DFT results

| Crystal | Symmetry | Case | Theory | DOS within ~0.2 eV of EF [states/eV per atom] |
|---|---|---|---|---|
| Cu2CdSnSe4 | Pmm2, no. 25 | +3% shear deformation between [001] and [010] | TM | 0.076 |
| Nb3ZnIn2 | P4/mmm, no. 123 | - | DFT (LDA) | 0.458 |